Computed values

wurtzite ZnO:Sc with 8.33% cation-site substitution and 4.17% of cation sites vacant for charge compensation, zero stress, one Zn₄₂Sc₄O₄₈ special quasirandom structure (SQS) by HSE06 on r²SCAN+rVV10 geometries (remark: this method missed its lab check) -> computed band gap (counting any defect levels) 2.87 eV